{"formula": "Ag₂GeTe₃", "sg": "#9", "case": "(131) facet", "xc": "r2SCAN+rVV10", "remark": "may be polar", "surface energy σ [J/m²]": 0.5}